When a (100) slab of ordered In$_{0.8}$Ga$_{0.2}$P in Imm2 (4.1 Å thick) is calculated with optB88-vdW (remark: doubtful: it includes the strain energy of another functional's geometry), the specific surface energy is 0.7 J m-2. We ran PBE+D3(BJ) on TlInTe5 in I-4 and found that its ΔH$_{f}$ is -0.2 eV/atom.